{"formula": "an isolated pair of neutral Na and Cd atoms", "case": "lowest electronic state found, positive if the Cd end is positive", "xc": "scalar-relativistic r2SCAN", "electric dipole moment μ(r = 0.2 Å) [D]": -1.53, "electric dipole moment μ(r = 0.25 Å) [D]": -2.29, "electric dipole moment μ(r = 0.3 Å) [D]": -2.93, "electric dipole moment μ(r = 0.35 Å) [D]": -3.70, "electric dipole moment μ(r = 0.4 Å) [D]": -0.06, "electric dipole moment μ(r = 0.45 Å) [D]": 0.71}
{"formula": "isolated neutral La–W diatomic system", "case": "positive sign corresponds to δ+ on W, lowest electronic state obtained", "xc": "scalar-relativistic r2SCAN", "electric dipole moment μ(r = 1.5 Å) [D]": -1.44, "electric dipole moment μ(r = 1.6 Å) [D]": -1.55, "electric dipole moment μ(r = 1.8 Å) [D]": -4.89, "electric dipole moment μ(r = 2 Å) [D]": -5.41, "electric dipole moment μ(r = 2.2 Å) [D]": -5.36}
{"formula": "gaseous Pb(NEt2)2", "xc": "PBE0-D3(BJ)", "molecular dipole moment [D]": 0.85, "highest occupied molecular orbital (HOMO) energy [eV]": -5.40, "computed HOMO-LUMO energy gap [eV]": 3.85, "zero-point energy (ZPE) [kJ mol⁻¹]": 724.2, "standard entropy S° at 298 K [J/(mol K)]": 542, "harmonic ν̃ of the most intense IR band [cm^-1]": 2936}
{"formula": "gaseous SnH3(SMe)", "xc": "PBE0-D3(BJ)", "molecular dipole moment [D]": 1.47, "highest occupied molecular orbital (HOMO) energy [eV]": -6.73, "computed HOMO-LUMO energy gap [eV]": 6.14, "zero-point energy (ZPE) [kJ mol⁻¹]": 154.8, "standard entropy S° at 298 K [J/(mol K)]": 337, "harmonic ν̃ of the most intense IR band [cm^-1]": 1928}